Computed values

[PET-MAD-S 1.6 (machine-learned potential)] GaAlN2 (P3m1): volume = 10.9 A^3/atom